According to transition-state theory on rev-vdW-DF2//r²SCAN+rVV10, phenol adsorbed on amorphous SiO2 with 4.1 OH per nm² (1.45 nm² cell, gas at 10 Pa) (remark: not checked against measurements; one patch of a glass that a learned potential made; the reference surface relaxed to a lower form; the slab has a lower form) has a log10 of the equilibrium site occupancy (fraction of sites) by the intact molecule at 250 °C, neglecting reactions of -4.5.